Calculations on Ge_Al in AlKSiO4 (space group I-4) (1 out of 4) with mBEEF yield a M_tot per cell of 1 μ_B and a largest on-site spin moment of 0.343 μ_B.

Calculations on Co_Ni (site 3 of 3) in Ni3PtO6 (space group R3) (1 out of 12) with HSE06 hybrid DFT yield a M_tot per cell of 1 μ_B.

With SOGGA, we obtain for neutral Mo_i in MoFr2OCl5 (space group I4mm) (supercell of 36 atoms) a M_tot per cell of 5.999 μ_B and a largest on-site spin moment of 2.472 μ_B.

Calculations on neutral V_As (site 8 of 8) in Al3In5As8 (space group Pm) (supercell of 32 atoms) with DFT (PBEsol) (remark: doubtful) yield a M_tot per cell of 0.412 μ_B and a largest on-site spin moment of 0.036 μ_B.

Calculations on Si substituting for O in cubic antiperovskite Ca3GeO (space group Pm-3m) (1 in 8) with PBEsol+D3 (remark: doubtful: the moment doesn't fit the electron count, so bands are partly filled on this k-mesh) yield a M_tot per cell of 0.994 μ_B and a largest on-site spin moment of 0.316 μ_B.

With DFT-LDA, we obtain for neutral Li_Si in lithium metasilicate (Li2SiO3) (space group Cmc2_1) (supercell of 36 atoms) a M_tot per cell of 3 μ_B and a largest on-site spin moment of 1.144 μ_B.

Calculations on Cd substituting for Ni in O1-NiO2 (space group P-3m1) (5.56% Cd) with MS1 yield a M_tot per cell of 2.001 μ_B and a largest on-site spin moment of 0.262 μ_B.

With r2SCAN meta-GGA, we obtain for neutral V_S (next to 3 Cr and 1 In) in Cr4InAuS8 (space group F-43m) (supercell of 28 atoms) a M_tot per cell of 24 μ_B and a largest on-site spin moment of 2.972 μ_B.

Calculations on Cr_Si (site 3 of 3) in δ-strontium metasilicate (1 out of 6) with LDA+U yield a M_tot per cell of 2 μ_B and a largest on-site spin moment of 1.887 μ_B.

Calculations on F_O (next to 3 Ga and 1 Ni) in nickel gallate (NiGa2O4) (space group Imma) (1 out of 16) with DFT (PBEsol) (remark: not the ground state; doubtful: the moment doesn't fit the electron count, so bands are partly filled on this k-mesh) yield a M_tot per cell of 7.292 μ_B and a largest on-site spin moment of 1.488 μ_B.

With rVV10, we obtain for Cl_O (site 3 of 4) in CuAg2AsO4 (space group P1) (1 out of 16) (remark: doubtful) a M_tot per cell of 0.185 μ_B and a largest on-site spin moment of 0.100 μ_B.

Calculations on neutral V_Ca in calcium nitride hydride (Ca2NH) (space group Fd-3m) (supercell of 32 atoms) with DFT-LDA yield a M_tot per cell of 2 μ_B and a largest on-site spin moment of 0.362 μ_B.

With r2SCAN meta-GGA, we obtain for Rh_Mg in chalcopyrite magnesium silicon phosphide (space group I-42d) (1 out of 16) a M_tot per cell of 1 μ_B and a largest on-site spin moment of 0.410 μ_B.

With DFT (PBEsol), we obtain for Si substituting for N (next to 2 Ga and 2 In) in InGa4N5 (space group Imm2) (1 in 15) (remark: doubtful) a M_tot per cell of 0.164 μ_B and a largest on-site spin moment of 0.033 μ_B.

Calculations on Sc_Ba (12-fold site) in Nb2SrBa3O9 (space group P-3m1) (1 out of 9) with r2SCAN meta-GGA yield a M_tot per cell of 1 μ_B and a largest on-site spin moment of 0.081 μ_B.

Calculations on neutral V_Cu in Al2CuLiSe4 (space group I-42m) (supercell of 32 atoms) with DFT-LDA (remark: doubtful) yield a M_tot per cell of 0.000 μ_B and a largest on-site spin moment of 0.000 μ_B.